Computed values

SrCaLaFe3O9 (P3m1) | GGA-PBEsol | formation energy per atom -2.3 eV per atom
Sn4PtS9Se (Cm, #8) | TM (remark: doubtful: it includes the strain energy of another functional's geometry) | formation energy per atom -0.5 eV per atom
YCoAl5 (P4/mmm) | HSE | formation energy per atom -0.4 eV per atom
Zr3Fe (P4/mmm) | PET-OMat-S (machine-learned potential) | formation energy per atom -0.1 eV per atom
zinc-blende CdSe | r²SCAN | formation energy per atom -0.8 eV per atom [experiment: CdSe (hexagonal, P63mc): formation enthalpy -144.8 kJ/mol (298 K)]
SrCa3Ge2O8 (Amm2, #38) | r²SCAN | formation energy per atom -2.7 eV per atom
CsZnInCl6 (P312, #149) | GGA-PBEsol | formation energy per atom -1.4 eV per atom
AuSnAs (C2, #5) | PBEsol+D3(BJ)+SOC (remark: doubtful: it includes the strain energy of another functional's geometry) | formation energy per atom 0.0 eV per atom
Ca3LaRh4Sn8 (Cm) | HSE | formation energy per atom -0.8 eV per atom
Bi3S4 (R-3m, #166), 2D form, 1-layer | r²SCAN (remark: doubtful: it includes the strain energy of another functional's geometry) | formation energy per atom -0.3 eV per atom
SrCa3Ge2 (Pmc21, #26) | PET-OMat-S (machine-learned potential) | formation energy per atom -0.6 eV per atom
MgCd2CuO4 (Cmmm) | HSE (remark: doubtful: it includes the strain energy of another functional's geometry) | formation energy per atom -1.3 eV per atom
ScSeCl (Pmmn), sheet, 1 layer | PET-MAD-S 1.6+D3(BJ) (machine-learned potential) | formation energy per atom -2.2 eV per atom
Ti6TlSnC2 (Fm-3m, #225) | HSE | formation energy per atom -0.6 eV per atom
IrSbP (P21/c, #14) | PET-OMat-S (machine-learned potential) | formation energy per atom -0.6 eV per atom
LaFe2PN (Cmcm, #63) | r²SCAN | formation energy per atom -0.7 eV per atom
Sc4VFe3O12 (P-1, #2) | r²SCAN | formation energy per atom -2.8 eV per atom
Y2MoWAs6 (Pm, #6) | r²SCAN | formation energy per atom -0.3 eV per atom
Sr2Ca2FePtO8 (Amm2, #38) | r²SCAN | formation energy per atom -2.3 eV per atom
ZrNbFe4 (F-43m, #216) | mBEEF (remark: doubtful: it includes the strain energy of another functional's geometry) | formation energy per atom -0.1 eV per atom
Sc4BiTeS2 (Pmmm) | GGA-PBEsol | formation energy per atom -1.3 eV per atom
CaRhPtGa2 (P4/nmm, #129) | GGA-PBEsol | formation energy per atom -0.8 eV per atom
Y5IrRhO12 (C2, #5) | SevenNet-0 (machine-learned potential) | formation energy per atom -2.6 eV per atom
B19 WIr (Pmma) | DFT-LDA (remark: doubtful: it includes the strain energy of another functional's geometry) | formation energy per atom -0.3 eV per atom